ωB97X-D3(BJ) gives gaseous Y(OH)(OiPr)2 (name: hydroxodiisopropoxoyttrium) a Hirshfeld charge on Y of 0.96 e, a charge on the hydroxy group from Hirshfeld population analysis of -0.33 e and a Hirshfeld charge on each isopropoxo ligand of -0.31 e.
ωB97X-D3(BJ) gives gaseous Y(allyl)3⁺ (doublet, cation of: tris(allyl)yttrium) a Hirshfeld charge on Y of 0.66 e, a least positive Hirshfeld charge on one allyl ligand of -0.04 e, a most positive Hirshfeld charge on one allyl ligand of 0.42 e, a Hirshfeld spin on Y of 0.08, a lowest Hirshfeld spin population on one allyl ligand of 0.01 and a highest Hirshfeld spin population on one allyl ligand of 0.89.